Computed values

bare AlN(10-10), ordered monolayer of the carboxylic acid C7H5F9O2 (R-COOH → RCOO* + H*, R = 1H,1H,2H,2H-perfluorohexyl, H* on a surface anion), 2.59 molecules per nm², 2 per cell by rev-vdW-DF2 (remark: not checked against measurements) → per-molecule reaction energy ΔE$_r$ (from the uncoated surface and gaseous reactant, ΔE$_r$ < 0 favorable) -4.98 eV, ΔE$_{rxn}$ per unit area (vs uncoated surface + gas, negative if exothermic) -12.9 eV/nm²
bare Al(111), ordered monolayer of the thiol C18H38S (R-SH → RS* + ½ H2, R = octadecyl), 4.84 molecules per nm², 1 per cell by optB88-vdW on rev-vdW-DF2 geometries (remark: not checked against measurements; a thicker slab binds a little more weakly) → per-molecule reaction energy ΔE$_r$ (from the uncoated surface and gaseous reactant, ΔE$_r$ < 0 favorable) -3.25 eV